{"formula": "Cl2CsGeI", "sg": "No. 8", "xc": "r2SCAN+rVV10", "nearest neighbours (Ge–Cl) [Å]": 2.34, "nearest neighbours (Ge–I) [Å]": 2.94, "nearest neighbours (Cs–Cl) [Å]": 3.77}